Computed values

At the r2SCAN+SOC level, rhombohedral Sr₃GeN₃ (space group R-3) shows a ΔEf of -0.8 eV per atom.
At the DFT (PBEsol) level, tetragonal AgCd₂AlSe₄ (space group I-42m) shows a mean atomic volume of 26 Å³ per atom.
At the HISS level, orthorhombic Pd₃InSn₂ (space group Cmmm) shows a mean atomic volume of 20 Å³ per atom.
At the r2SCAN meta-GGA level, tetragonal Nb₃IrNi₂ (space group P4/mmm) (on the lattice of Nb3IrPt2) shows a mean distance to the closest neighbouring atom of 2.817 Å and a Ni-site bond length averaged over the 12 nearest neighbours of 2.827 Å.